DFT results

[transition-state theory on HSE06-D3(BJ)//r²SCAN+rVV10] hydroxylated α-quartz SiO2(0001) (9.7 geminal silanols/nm²), etch step (*O)SiF3 + HCl(g) + H2O(g) → *OH + H2O(g) + SiClF3(g) (HCl breaking the last Si-O back bond, with H2O as the proton's relay; once the site has reacted with 1 HF), 1.44 nm² cell (remark: r2SCAN+rVV10 missed its lab check on barriers; a proton is already shared or passed in the adsorbed state; the products lie above the transition state): log10 of the rate constant of crossing the barrier in s⁻¹ (from the adsorbed state, 25 °C) = -13.4
[transition-state theory on HSE06-D3(BJ)//r²SCAN+rVV10] Si(110) with a monolayer of H (one on each outermost Si atom), etch step (*Si)SiCl3 → *SiCl + SiCl2(g) (SiCl2 leaving; once the site has reacted with 2 HCl), 1.25 nm² cell (remark: r2SCAN+rVV10 missed its lab check on barriers; a higher saddle may lie on the way; a lower path may exist; other bonds change too): log10 of the rate constant of crossing the barrier in s⁻¹ (25 °C) = -1.5, log10 of the rate constant of crossing the barrier in s⁻¹ (250 °C) = 4.6, log10 of the rate constant of crossing the barrier in s⁻¹ (600 °C) = 7.9
[transition-state theory on HSE06-D3(BJ)//r²SCAN+rVV10] Ge(100)-(2×1), with one H on each dimer atom, etch step (*Ge)2(*GeH)GeH + HF(g) + H2O(g) → (*Ge)2GeHF + *GeH2 + H2O(g) (HF breaking the Ge-Ge dimer bond, with H2O as the proton's relay), 1.28 nm² cell (remark: r2SCAN+rVV10 missed its lab check on barriers): log10 of the rate constant of crossing the barrier in s⁻¹ (from the adsorbed state, 25 °C) = -13.0, log10 of the rate constant of crossing the barrier in s⁻¹ (from the adsorbed state, 250 °C) = -2.0, log10 of the rate constant of crossing the barrier in s⁻¹ (from the adsorbed state, 600 °C) = 3.8
[transition-state theory on r²SCAN+rVV10] β-Si3N4(0001) with NH2 at 6.0 × 10¹⁴ cm⁻² and NH at 6.0 × 10¹⁴ cm⁻², reaction N-InMe(NH2)* + NH3 → N-In(NH2)2* + CH4 (co-reactant's ligand exchange; following N-H* + InMe3 → N-InMe2* + CH4 and then N-InMe2* + NH3 → N-InMe(NH2)* + CH4; the grafted In is bonded to one N and two NH2 of the surface), 1.50 nm² cell (remark: this method missed its lab check on barriers): log10 of the rate constant of crossing the barrier in s⁻¹ (from the adsorbed state, 300 °C) = 0.0, log10 of the rate constant of crossing the barrier in s⁻¹ (from the adsorbed state, 400 °C) = 1.8